DFT results

compound & method & remark & base-10 logarithm of the high-pressure limiting rate constant (in s⁻¹) at 200 °C & base-10 logarithm of the high-pressure limiting rate constant (in s⁻¹) at 300 °C & base-10 logarithm of the high-pressure limiting rate constant (in s⁻¹) at 400 °C \\
\hline
gas-phase reaction Ti(NHEt)(NMe2)3 → Ti(NH2)(NMe2)3 + C2H4 & transition-state theory on PBE0-D3(BJ) & not checked against measurements & -16.4 & -11.2 & -7.6 \\
gas-phase reaction InCl2(NiPr2) → InCl2(NHiPr) + propene & transition-state theory on ωB97M-V//PBE0-D3(BJ) & not checked against measurements & -17.3 & -12.0 & -8.2 \\
gas-phase reaction SnCl3(NEtMe) → SnHCl3 + MeN=CHMe & transition-state theory on PBE0-D3(BJ) & not checked against measurements & -10.5 & -6.4 & -3.4 \\
gas-phase reaction Ru(EtCp)Et(CO)2 → Ru(EtCp)H(CO)2 + C2H4 & transition-state theory on ωB97M-V//PBE0-D3(BJ) & not checked against measurements & -8.6 & -4.7 & -2.0 \\
gas-phase reaction AlMe2(tBu) → AlHMe2 + Me2C=CH2 & transition-state theory on ωB97M(2)//PBE0-D3(BJ) & not checked against measurements & -3.0 & -0.3 & 1.6 \\
gas-phase reaction HfCp2(OiPr)2 → HfCp2(OH)(OiPr) + propene & transition-state theory on PBE0-D3(BJ) & not checked against measurements & -14.9 & -9.8 & -6.2 \\
gas-phase reaction AsH2(nPr) → AsH + C3H8 & transition-state theory on ωB97M-V//PBE0-D3(BJ) & not checked against measurements; the products need a change of spin & -8.8 & -4.9 & -2.2 \\
gas-phase reaction Ca(OtBu)2 → Ca(OH)(OtBu) + Me2C=CH2 & transition-state theory on ωB97M-V//PBE0-D3(BJ) & not checked against measurements & -15.9 & -10.8 & -7.1 \\